First-principles data

Compound; Symmetry; Functional; Remark; ΔH_mix relative to Ba2InGaO5 (Ima2) and Sr2InGaO5 (Ima2) [meV/atom]
BaSr3In2Ga2O10; P1; rMS-RPBEl; doubtful: it includes the strain energy of another functional's geometry; 1.895